When an O atom (bonded to 3 Al at 1.72 to 1.96 Å; 3.1 Å from the defect's centre; 5.2 Å into the amorphous Al2O3 from the interface) at an O vacancy (charge -2; 4.4 Å into the amorphous Al2O3 from the interface) in a stack of Al2O3 on SiO2 (both amorphous) is calculated with HSE (remark: one small model of the interface; includes a wider rearrangement of the stack), the IAO partial charge on O in the ground state is -0.90 e.